Calculated properties

orthorhombic Co₅HP₃Th in Cmcm, #63 by r2SCAN -> energy of formation -0.63 eV per atom
beta-K2SO4-type barium orthosilicate by r2SCAN -> energy of formation -3.26 eV per atom [measured: formation enthalpy -2287.8 kJ/mol, or -3.3874 eV/atom (298 K)]
tetragonal Ba₃Ti₂O₇ (barium titanium oxide) in I4/mmm, #139, ISPIN = 1 by r2SCAN -> energy of formation -3.34 eV per atom
L11 CoPt in R3̄m, #166 by r2SCAN -> energy of formation -0.05 eV per atom [measured: CoPt (P4/mmm): formation enthalpy -26.8 kJ/mol (ordered)]
orthorhombic As₁₆Sr₉Te₉ in Pmn2₁, #31 by r2SCAN+rVV10 -> energy of formation -1.05 eV per atom
monoclinic H₂MgO₄Sn in P2₁/c, #14 by r2SCAN+rVV10 -> energy of formation -1.94 eV per atom
trigonal Ir₃Pd₁₃Sb₁₆ (iridium palladium antimonide) in P3̄m1, #164 by r2SCAN -> energy of formation -0.39 eV per atom
Li2Ag11Te2 in P-3 by r2SCAN -> energy of formation -0.15 eV per atom
TlHf2S4 in Pnma by r2SCAN -> energy of formation -1.49 eV per atom
Cu2HfO3 in Cm by HSE06 -> energy of formation -2.00 eV per atom
rhombohedral Mg₃NiSbTe₂ in R3m, #160 by r2SCAN+rVV10 -> energy of formation -0.70 eV per atom
BaTb2Rh3Ir3 in P-3m1 by r2SCAN -> energy of formation -0.63 eV per atom
orthorhombic CsPt₂Cd₃ intermetallic in Cmcm, #63 by r2SCAN -> energy of formation -0.35 eV per atom
monoclinic Al₂C₄MgSi₂ in P2₁/c, #14 by HSEsol -> energy of formation -0.19 eV per atom
Sc2Mg3Si3 in P63/mcm by r2SCAN -> energy of formation -0.42 eV per atom
hexagonal Ba₅Sn₃ intermetallic in P6₃/mcm, #193 by r2SCAN+rVV10 -> energy of formation -0.70 eV per atom
rhombohedral Pt₁₃Te₁₅ (platinum telluride) in R3m, #160 by r2SCAN+D4 -> energy of formation -0.35 eV per atom
orthorhombic Rb₂ZnSnO₄ (rubidium zinc tin oxide) in C222₁, #20 by r2SCAN -> energy of formation -1.68 eV per atom
monoclinic Mg₈O₃₂S₇W in Cm, #8 by r2SCAN0 -> energy of formation -2.21 eV per atom
Ti2VC3 in P63/mmc by r2SCAN -> energy of formation -0.81 eV per atom
tetragonal Al₂BLa₃O₁₂Sc₂ in I4₁/acd, #142 by HSE06 -> energy of formation -3.37 eV per atom
orthorhombic BiCu₇K₄₀O₁₆Se₈ in Fmm2, #42 by HSEsol -> energy of formation -1.14 eV per atom
tetragonal Cu₂Cd₂O₅ (copper cadmium oxide) in P4₂/m, #84 by r2SCAN -> energy of formation -0.82 eV per atom
Rb2Cu2ZrTe4 in C222 by r2SCAN+rVV10 -> energy of formation -0.88 eV per atom
monoclinic Tl₃InZr₂O₁₀ (thallium indium zirconium oxide) in P2₁/m, #11 by r2SCAN -> energy of formation -1.98 eV per atom
monoclinic Pd₃CuS (palladium copper sulfide) in Cc, #9 by r2SCAN -> energy of formation -0.19 eV per atom
orthorhombic Ta₂Ru₈Ga₇Ge (tantalum ruthenium gallium germanide) in Amm2, #38 by r2SCAN -> energy of formation -0.48 eV per atom
cubic Sc₃Cu₃Sb₄ (scandium copper antimonide) in I4̄3d, #220 by r2SCAN -> energy of formation -0.62 eV per atom
monoclinic Ce₉Na₁₆O₂₇ in Cm, #8 by r2SCAN -> energy of formation -2.64 eV per atom
cubic CoRhGa₂ intermetallic in Fm3̄m, #225 by r2SCAN -> energy of formation -0.45 eV per atom
rhombohedral AlAsBeTe in R3m, #160 by HSE06+D3 -> energy of formation -0.48 eV per atom
rhombohedral PaCo₄Te (protactinium cobalt telluride) in R3m, #160 by r2SCAN -> energy of formation -0.02 eV per atom